With r2SCAN, we obtain for tetragonal Nb5S4 (I4/m) a mean Bader basin volume (Nb) of 14.3 Å³ and a mean Bader basin volume (S) of 21.0 Å³. Calculations on tetragonal CoPt9Sn2 (P4/mmm) with r2SCAN yield a mean Bader basin volume (Co) of 9.9 Å³, a mean Bader basin volume (Pt) of 16.9 Å³ and a mean Bader basin volume (Sn) of 13.4 Å³. With r2SCAN, we obtain for tetragonal Fe2Rh5Ir (I4/mmm) a mean Bader basin volume (Fe) of 9.7 Å³, a mean Bader basin volume (Rh) of 14.4 Å³ and a mean Bader basin volume (Ir) of 16.4 Å³. Calculations on ZnAlON (Pmc21) with r2SCAN yield a mean Bader basin volume (Zn) of 10.6 Å³, a mean Bader basin volume (Al) of 3.8 Å³, a mean Bader basin volume (O) of 14.3 Å³ and a mean Bader basin volume (N) of 15.6 Å³. Calculations on tetragonal PaNpO6 (I4/mmm) with r2SCAN yield a mean Bader basin volume (Pa) of 16.7 Å³, a mean Bader basin volume (Np) of 13.6 Å³ and a mean Bader basin volume (O) of 17.6 Å³. With r2SCAN, we obtain for hexagonal Y2PtSi3 (P6/mmm) a mean Bader basin volume (Y) of 15.3 Å³, a mean Bader basin volume (Pt) of 27.9 Å³ and a mean Bader basin volume (Si) of 19.5 Å³. With r2SCAN, we obtain for orthorhombic Ni2InTe (Pbcm) a mean Bader basin volume (Ni) of 13.5 Å³, a mean Bader basin volume (In) of 19.5 Å³ and a mean Bader basin volume (Te) of 23.3 Å³. With r2SCAN, we obtain for hexagonal Ti6Ga2Al (P-62m) a mean Bader basin volume (Ti) of 13.6 Å³, a mean Bader basin volume (Ga) of 23.1 Å³ and a mean Bader basin volume (Al) of 23.0 Å³. Calculations on orthorhombic NbZn16 (Cmcm) with r2SCAN yield a mean Bader basin volume (Nb) of 15.7 Å³ and a mean Bader basin volume (Zn) of 14.4 Å³. With r2SCAN, we obtain for hexagonal SrZn5 (P6/mmm) a mean Bader basin volume (Sr) of 18.7 Å³ and a mean Bader basin volume (Zn) of 18.1 Å³. Calculations on orthorhombic YAlC (Cmcm) with r2SCAN+rVV10 yield a mean Bader basin volume (Y) of 14.4 Å³, a mean Bader basin volume (Al) of 14.8 Å³ and a mean Bader basin volume (C) of 19.5 Å³. Calculations on rhombohedral BaCd2(PO4)2 (R-3) with r2SCAN yield a mean Bader basin volume (Ba) of 23.8 Å³, a mean Bader basin volume (Cd) of 13.8 Å³, a mean Bader basin volume (P) of 2.9 Å³ and a mean Bader basin volume (O) of 14.2 Å³. Calculations on cubic Zn3BeSe4 (P-43m) with r2SCAN yield a mean Bader basin volume (Zn) of 14.4 Å³, a mean Bader basin volume (Be) of 2.5 Å³ and a mean Bader basin volume (Se) of 31.1 Å³. Calculations on monoclinic YSc (Cm) with r2SCAN yield a mean Bader basin volume (Y) of 29.2 Å³ and a mean Bader basin volume (Sc) of 25.7 Å³. With r2SCAN, we obtain for Sr5Mg3 (P4/mmm) a mean Bader basin volume (Sr) of 31.7 Å³ and a mean Bader basin volume (Mg) of 58.7 Å³. With r2SCAN, we obtain for hexagonal SmAuIn (P-62m) a mean Bader basin volume (Sm) of 19.4 Å³, a mean Bader basin volume (Au) of 28.2 Å³ and a mean Bader basin volume (In) of 23.2 Å³.